First-principles data

r2SCAN gives Ga5TiO4 (P-1, #2) a crystallographic density D_x of 5.76 g/cm^3, an energy relative to competing phases of 120 meV per atom, a cohesive energy per atom of 4.61 eV per atom and an electronic density of states at the Fermi level N(E_F) of 0.16 per eV per atom.
r2SCAN predicts that ZnMoO4 (I-4) (no spin) has a crystallographic density D_x of 2.56 g/cm^3 and a cohesive energy per atom of 5.02 eV per atom. In experiments on ZnMoO4 (P-1), the density is 4.34 g/cm³.
r2SCAN gives InWN3 (Pna21, #33) a crystallographic density D_x of 8.71 g/cm^3, an energy relative to competing phases of 95 meV per atom and a cohesive energy per atom of 5.17 eV per atom.
r2SCAN gives CaY6Co7C7 (P42/mmc, #131) a crystallographic density D_x of 5.49 g/cm^3, an energy relative to competing phases of 35 meV per atom, a cohesive energy per atom of 5.69 eV per atom and an electronic density of states at the Fermi level N(E_F) of 0.48 per eV per atom.
r2SCAN predicts that MgCrC (Pbcm, #57) has a crystallographic density D_x of 4.15 g/cm^3, an energy relative to competing phases of 151 meV per atom, a cohesive energy per atom of 4.12 eV per atom and an electronic density of states at the Fermi level N(E_F) of 0.24 per eV per atom.
r2SCAN+U gives MnSc2O4 (Fd-3m) a crystallographic density D_x of 4.01 g/cm^3 and an energy relative to competing phases of 0 meV per atom.
r2SCAN+U predicts that CuMoO4 (Cmcm, #63) has a crystallographic density D_x of 4.84 g/cm^3 and an energy relative to competing phases of 49 meV per atom.
r2SCAN gives B6P (Pmna, #53) a crystallographic density D_x of 2.53 g/cm^3, an energy relative to competing phases of 210 meV per atom and a cohesive energy per atom of 5.91 eV per atom. As measured, B6P (rhombohedral, R-3m) has a density of 2.6 g/cm³.